DFT results

## TaNb3As2P2 [Cm]
PET-MAD-S 1.6 (machine-learned potential) results
shear modulus (VRH average): 96.63 GPa
Young's modulus (Voigt–Reuss–Hill average): 242.4 GPa
maximum zone-centre phonon frequency ω<sub>max</sub> of the modelled cell: 370.4 cm⁻¹
excess enthalpy over a mechanical mixture of Cm Nb<sub>2</sub>AsP and Cm Ta<sub>2</sub>AsP: -2.028 meV atom⁻¹
Poisson's ratio (Voigt–Reuss–Hill average): 0.254
isotropic aggregate V<sub>P</sub>: 5.930 km/s

## monoclinic TlMoOI<sub>4</sub> [C2, monoclinic], isolated sheet, 3 monolayers
DFT-LDA results
remark: not the ground state
total magnetic moment per atom: 0.12 μB per atom